Q: What does DFT (r2SCAN) give for a neutral missing C atom (v_C) in orthorhombic Zr2TaC2 (Pmmm)?
A: The ΔM_tot per vacancy is 0.00 μB.